According to PBEsol on HSE06 geometries, a titanium–vacancy defect pair (Ti_Mg–V_O) in MgO (magnesium oxide) (charge +1, spin 1/2, about C2v symmetry, nucleus: Mg with 5 O at 2.06 to 2.14 Å, 3.0 Å from the atom with the most spin, mean of 2 alike) has a ²⁵Mg NQCC of 1.66 MHz and a net spin within the atom's Voronoi cell of -0.001 electrons.